## MoReSe4 [P21/m]
r2SCAN+D3(BJ) results
density: 7.970 g/cm³
mean distance to the nearest neighbour: 2.509 Å
lattice constant a: 5.900 Å
lattice constant b: 3.284 Å
lattice constant c: 12.92 Å
β of the conventional cell: 95.44 °

## Ag6SeO6 [R-3, No. 148]
r2SCAN results
density: 7.665 g/cm³
mean distance to the nearest neighbour: 1.994 Å
lattice constant a: 9.756 Å
lattice constant c: 6.483 Å
mean distance from the Se site to its 6 nearest neighbours: 1.839 Å

## intermetallic Al4NbGa3 [I4/mmm, No. 139]
r2SCAN results
density: 5.215 g/cm³
mean distance to the nearest neighbour: 2.687 Å
lattice constant a: 4.667 Å
lattice constant c: 11.98 Å
mean distance from the Al site to its 14 nearest neighbours: 2.957 Å

## TlLiZnS2 (thallium lithium zinc sulfide) [I-4m2, No. 119]
PBEsol results
density: 5.707 g/cm³
mean distance to the nearest neighbour: 2.570 Å
lattice constant a: 3.906 Å
lattice constant c: 13.00 Å
mean distance from the Tl site to its 20 nearest neighbours: 3.639 Å

## BaNbSb2 (barium niobium antimonide) [R-3m, No. 166]
r2SCAN results
density: 6.528 g/cm³
mean distance to the nearest neighbour: 3.010 Å
lattice constant a: 4.183 Å
lattice constant c: 23.85 Å
mean distance from the Sb site to its 3 nearest neighbours: 2.874 Å

## MnTiVO4 [Cm]
PBEsol results
remark: not the ground state
density: 5.072 g/cm³
mean distance to the nearest neighbour: 1.978 Å
lattice constant a: 10.49 Å
lattice constant b: 2.918 Å
lattice constant c: 5.360 Å
β of the conventional cell: 119.7 °

## MgBi2O4 (magnesium bismuth oxide) [C2/m, No. 12]
HSE06 results
density: 8.199 g/cm³
mean distance to the nearest neighbour: 2.142 Å
lattice constant a: 11.64 Å
lattice constant b: 3.266 Å
lattice constant c: 6.553 Å
β of the conventional cell: 124.6 °

## intermetallic Ir12FeCo2 [I4/m, No. 87]
r2SCAN results
density: 19.90 g/cm³
mean distance to the nearest neighbour: 2.664 Å
lattice constant a: 6.011 Å
lattice constant c: 11.46 Å
mean distance from the Fe site to its 12 nearest neighbours: 2.691 Å

## Na2MgHgF6 [R3], R3 order with 77% unlike pairs
HSE06 results
density: 4.728 g/cm³
mean distance to the nearest neighbour: 2.079 Å
lattice constant a: 5.640 Å
lattice constant c: 29.45 Å

## In4Hf3PbTe4 (indium hafnium lead telluride) [Pm, No. 6]
r2SCAN+D3(BJ) results
density: 8.221 g/cm³
mean distance to the nearest neighbour: 2.889 Å
lattice constant a: 7.514 Å
lattice constant b: 3.276 Å
lattice constant c: 14.08 Å
β of the conventional cell: 93.32 °

## ordered Ga0.5Al0.5Sb0.625As0.375 [P3m1, No. 156]
r2SCAN results
density: 4.736 g/cm³
mean distance to the nearest neighbour: 2.560 Å
lattice constant a: 4.215 Å
lattice constant c: 27.81 Å
mean distance from the Sb site to its 4 nearest neighbours: 2.630 Å

## TaVSi (tantalum vanadium silicide) [P4/nmm, No. 129]
r2SCAN results
density: 9.900 g/cm³
mean distance to the nearest neighbour: 2.541 Å
lattice constant a: 3.536 Å
lattice constant c: 6.975 Å
mean distance from the Ta site to its 5 nearest neighbours: 2.616 Å

## CuGe2SeTe2 [Imm2, No. 44]
r2SCAN results
density: 5.839 g/cm³
mean distance to the nearest neighbour: 2.519 Å
lattice constant a: 4.056 Å
lattice constant b: 16.07 Å
lattice constant c: 4.739 Å
mean distance from the Cu site to its 6 nearest neighbours: 2.905 Å

## Mg2CdAs2O8 [P-1, No. 2]
PBEsol results
density: 4.338 g/cm³
mean distance to the nearest neighbour: 1.790 Å
lattice constant a: 5.371 Å
lattice constant b: 5.407 Å
lattice constant c: 6.625 Å
mean distance from the Cd site to its 4 nearest neighbours: 2.222 Å

## ordered HgSe0.75S0.25 [Cm, No. 8]
r2SCAN+D3(BJ) results
density: 8.294 g/cm³
mean distance to the nearest neighbour: 2.463 Å
lattice constant a: 8.835 Å
lattice constant b: 13.10 Å
lattice constant c: 8.620 Å
β of the conventional cell: 120.7 °

## CI4 [Cmc2_1, No. 36]
HSE06+D3 results
density: 3.965 g/cm³
mean distance to the nearest neighbour: 2.149 Å
lattice constant a: 11.54 Å
lattice constant b: 11.37 Å
lattice constant c: 6.631 Å
mean distance from the I site to its first shell of neighbours: 2.150 Å
lab value: CI4 (phase not stated): density = 4.34 g/cm³